{"formula": "Sc3Zn2Al", "sg": "Cmmm", "xc": "DFT-r2SCAN", "net magnetic moment μ [μB/atom]": 0.0}
{"formula": "RbPu3Br8 (rubidium plutonium bromide)", "sg": "Pm-3m", "xc": "r2SCAN+rVV10", "net magnetic moment μ [μB/atom]": 1.4}
{"formula": "CaAgCrF6 (calcium silver chromium fluoride)", "sg": "P-31c", "xc": "r2SCAN+U", "net magnetic moment μ [μB/atom]": 0.3}
{"formula": "Ce2(CN2)NCl", "sg": "Cmmm", "xc": "DFT-r2SCAN", "net magnetic moment μ [μB/atom]": 0.3}
{"formula": "La4MnCl5 (lanthanum manganese chloride)", "sg": "C2/m", "xc": "r2SCAN+rVV10", "net magnetic moment μ [μB/atom]": 0.2}
{"formula": "RaCo2(PO4)2", "sg": "R-3", "xc": "r2SCAN+U", "net magnetic moment μ [μB/atom]": 0.5}
{"formula": "Rb2LaPaS4 (rubidium lanthanum protactinium sulfide)", "sg": "P2/m", "xc": "r2SCAN+rVV10", "net magnetic moment μ [μB/atom]": 0.0}
{"formula": "SrPuNbO6 (strontium plutonium niobium oxide)", "sg": "P-31c", "xc": "DFT-r2SCAN", "net magnetic moment μ [μB/atom]": 0.0}